DFT results

Task: estimate the harmonic transition-state theory on r2SCAN+rVV10//rev-vdW-DF2 result for Rh(100): cyclo[C(CHCH)CH(O)CHCHCH]* → cyclo[C(CHC)CH(O)CHCHCH]* + H* (remark: the same calculation in rev-vdW-DF2 missed its lab check on barriers).
Answer: log10 of the forward rate constant in s⁻¹ (200 °C) 8.8, log10 of the forward rate constant in s⁻¹ (300 °C) 9.6, log10 of the forward rate constant in s⁻¹ (400 °C) 10.2 and log10 of the backward rate constant in s⁻¹ (300 °C, per site at unit coverages) 7.1

Q: What does harmonic transition-state theory on rev-vdW-DF2 give for the reaction Ru(hfac)2(CO)2* → Ru(CF3C(O)CC(CF3)O)(hfac)(CO)2* + H* on Ru(0001) precovered with 5.0 O per nm² (1.59 nm² cell, hfac: hexafluoroacetylacetonate) (remark: this method missed its lab check on clean surfaces' barriers; the barrier may be too high, as the path starts above the reactants' lowest state; may be too fast, as any rise to the separated fragments isn't counted)?
A: The log10 of the forward rate constant in s⁻¹ (200 °C) is -0.6, the log10 of the forward rate constant in s⁻¹ (300 °C) is 1.6 and the log10 of the forward rate constant in s⁻¹ (400 °C) is 3.2.

Q: What does harmonic transition-state theory on optB88-vdW//rev-vdW-DF2 give for the reaction MoH2(EtCp)2* + O* → MoH2(EtCp)* + cyclo[C(CH2CH3)(O)CHCHCHCH]* on Mo(110) precovered with 9.1 O per nm² (slab cell with a surface area of 1.75 nm²) (remark: the same calculation in rev-vdW-DF2 missed its lab check on clean surfaces' barriers; an adsorbate's ring lies on the surface, and has nearly left its metal; the barrier may be too low, as DFT didn't follow the whole path; DFT didn't follow the whole path; may be too fast, as any rise to the separated fragments isn't counted)?
A: The log10 of the forward rate constant in s⁻¹ (200 °C, per site at unit coverages) is -8.5, the log10 of the forward rate constant in s⁻¹ (300 °C, per site at unit coverages) is -5.0 and the log10 of the forward rate constant in s⁻¹ (400 °C, per site at unit coverages) is -2.5.

Task: estimate the harmonic transition-state theory on optB88-vdW//rev-vdW-DF2 result for the reaction Ir(EtCp)(cod)* + O* → Ir(EtCp)* + cyclo[CH(O)CH2CH2CHCHCH2CH2CH]* on Ir(211) precovered with 7.7 O per nm² (1.82 nm² cell, cod: 1,5-cyclooctadiene) (remark: the same calculation in rev-vdW-DF2 missed its lab check on clean surfaces' barriers; the path may rise further; only an estimate, as no saddle converged; may be too fast, as any rise to the separated fragments isn't counted; further bonds break past the saddle).
Answer: log10 of the forward rate constant in s⁻¹ (200 °C, per site at unit coverages) -16.1, log10 of the forward rate constant in s⁻¹ (300 °C, per site at unit coverages) -10.7 and log10 of the forward rate constant in s⁻¹ (400 °C, per site at unit coverages) -6.8